PET-OMat-S+D3(BJ) (machine-learned potential) run on CsCl-type caesium fluoride (space group Pm-3m, No. 221) finished: shear modulus (VRH average) = 9.39 GPa, aggregate Young's modulus Y (VRH) = 25.31 GPa, E − E_rocksalt = 86.90 meV per atom, polycrystalline Poisson's ratio ν (Hill average) = 0.347 [lab value: CsF (NaCl structure, Fm-3m): shear modulus 9.61 GPa (polycrystal, 298 K, Voigt-Reuss-Hill average of single-crystal constants, from single-crystal elastic constants), Young's modulus 25.41 GPa (polycrystal, 298 K, Voigt-Reuss-Hill average of single-crystal constants, from single-crystal elastic constants), Poisson's ratio 0.323 (polycrystal, 298 K, Voigt-Reuss-Hill average of single-crystal constants, from single-crystal elastic constants)]
PET-MAD-S 1.6 (machine-learned potential) run on trigonal Al₃P₂As (space group P3m1, No. 156) finished: shear modulus (VRH average) = 44.55 GPa, aggregate Young's modulus Y (VRH) = 111.6 GPa, stiffness matrix element C11 = 143.2 GPa, stiffness matrix element C12 = 45.84 GPa, stiffness matrix element C13 = 36.30 GPa, stiffness matrix element C33 = 154.2 GPa
SevenNet-l3i5 (machine-learned potential) run on monoclinic HfGe₂SiO₈ (space group P2/m, No. 10) finished: shear modulus (VRH average) = 127.7 GPa, aggregate Young's modulus Y (VRH) = 322.4 GPa
MACE-MPA-0 (machine-learned potential) run on tetragonal ZrSiN₂ (space group P4/mmm, No. 123) finished: shear modulus (VRH average) = 48.86 GPa, aggregate Young's modulus Y (VRH) = 137.2 GPa, stiffness matrix element C11 = 416.6 GPa, stiffness matrix element C12 = 146.9 GPa, stiffness matrix element C13 = 151.8 GPa, stiffness matrix element C33 = 405.4 GPa
PET-OMat-S (machine-learned potential) run on trigonal NbZr₄CrN₆ (space group P-3m1, No. 164) finished: shear modulus (VRH average) = 127.6 GPa, aggregate Young's modulus Y (VRH) = 325.5 GPa, stiffness matrix element C11 = 415.1 GPa, stiffness matrix element C12 = 149.9 GPa, stiffness matrix element C13 = 177.3 GPa, stiffness matrix element C33 = 340.3 GPa
PET-MAD-S 1.6 (machine-learned potential) run on rhombohedral MgPbSeTe (space group R3m, No. 160) finished: shear modulus (VRH average) = 23.94 GPa, aggregate Young's modulus Y (VRH) = 61.27 GPa, stiffness matrix element C11 = 77.75 GPa, stiffness matrix element C12 = 31.92 GPa, stiffness matrix element C13 = 31.22 GPa, stiffness matrix element C33 = 73.38 GPa
PET-MAD-S 1.6 (machine-learned potential) run on CsCl-type GaRu finished: shear modulus (VRH average) = 76.90 GPa, aggregate Young's modulus Y (VRH) = 202.9 GPa, stiffness matrix element C11 = 278.1 GPa, stiffness matrix element C12 = 141.3 GPa, stiffness matrix element C44 = 83.18 GPa, polycrystalline Poisson's ratio ν (Hill average) = 0.319
SevenNet-l3i5 (machine-learned potential) run on Ni2Al5 (space group P63/mmc) finished: shear modulus (VRH average) = 37.17 GPa, aggregate Young's modulus Y (VRH) = 100.5 GPa, stiffness matrix element C11 = 146.2 GPa, stiffness matrix element C12 = 80.12 GPa, stiffness matrix element C13 = 98.38 GPa, stiffness matrix element C33 = 198.4 GPa
PBE run on cubic Ag2O (space group Pn-3m) finished: shear modulus (VRH average) = 1.61 GPa, aggregate Young's modulus Y (VRH) = 4.81 GPa, stiffness matrix element C11 = 73.54 GPa, stiffness matrix element C12 = 68.77 GPa, stiffness matrix element C44 = 1.24 GPa
SevenNet-l3i5 (machine-learned potential) run on Pb5ZnS4Se2 (space group C2/m) finished: shear modulus (VRH average) = 14.55 GPa, aggregate Young's modulus Y (VRH) = 35.34 GPa, polycrystalline Poisson's ratio ν (Hill average) = 0.214, aggregate compressional wave velocity VP = 2.378 km/s, speed of sound (shear waves, polycrystal) = 1.434 km/s, Debye temperature ΘD from the average sound velocity = 157.1 K
SevenNet-l3i5 (machine-learned potential) run on trigonal Nb₃Ti₃C₄Si₂ (space group P3m1, No. 156) finished: shear modulus (VRH average) = 97.87 GPa, aggregate Young's modulus Y (VRH) = 251.0 GPa, stiffness matrix element C11 = 326.4 GPa, stiffness matrix element C12 = 134.1 GPa, stiffness matrix element C13 = 136.3 GPa, stiffness matrix element C33 = 270.3 GPa
PBEsol run on hexagonal Sn₂RbAsBr₂ (space group P-6m2, No. 187) finished: shear modulus (VRH average) = 12.65 GPa, aggregate Young's modulus Y (VRH) = 33.42 GPa, stiffness matrix element C11 = 38.80 GPa, stiffness matrix element C12 = 23.03 GPa, stiffness matrix element C13 = 25.53 GPa, stiffness matrix element C33 = 62.24 GPa
PET-OMat-S (machine-learned potential) run on monoclinic Co₃CdO₄ (space group Cm, No. 8) (remark: not the ground state) finished: shear modulus (VRH average) = 27.56 GPa, aggregate Young's modulus Y (VRH) = 76.63 GPa, polycrystalline Poisson's ratio ν (Hill average) = 0.390, aggregate compressional wave velocity VP = 5.281 km/s, speed of sound (shear waves, polycrystal) = 2.240 km/s, Debye temperature ΘD from the average sound velocity = 317.9 K
MACE-MPA-0 (machine-learned potential) run on rhombohedral Al₂CoB₆ (space group R-3m, No. 166) (remark: not the ground state) finished: shear modulus (VRH average) = 57.99 GPa, aggregate Young's modulus Y (VRH) = 160.3 GPa, stiffness matrix element C11 = 428.8 GPa, stiffness matrix element C12 = 208.7 GPa, stiffness matrix element C13 = 127.2 GPa, stiffness matrix element C33 = 313.3 GPa
MACE-MPA-0 (machine-learned potential) run on orthorhombic Ba₂ZnAsBi (space group Ima2, No. 46) finished: shear modulus (VRH average) = 14.64 GPa, aggregate Young's modulus Y (VRH) = 38.06 GPa, polycrystalline Poisson's ratio ν (Hill average) = 0.300, aggregate compressional wave velocity VP = 2.940 km/s, speed of sound (shear waves, polycrystal) = 1.572 km/s, Debye temperature ΘD from the average sound velocity = 159.8 K
PBE+D4 run on hexagonal copper monochloride (space group P6₃mc, No. 186), keeping the CuBr lattice finished: shear modulus (VRH average) = 11.74 GPa, aggregate Young's modulus Y (VRH) = 29.48 GPa, stiffness matrix element C11 = 36.59 GPa, stiffness matrix element C12 = 14.40 GPa, stiffness matrix element C13 = 8.69 GPa [lab value: unstrained CuCl (F-43m): Young's modulus 24.8 GPa; unstrained CuCl (zincblende, F-43m): shear modulus 8.78 GPa (Hill average from single-crystal stiffnesses, ultrasonic pulse)]